DFT results

Calculations on a film of Ni3Ge(111) on CaF2(111) with r²SCAN+rVV10 yield a shortest nearest-neighbour distance across the interface of 2.18 Å and a dipole potential step across the interface of 0.95 eV.
Calculations on the ScAg4/6H-SiC(0001) interface with r²SCAN yield an interfacial energy of 1.29 J/m2.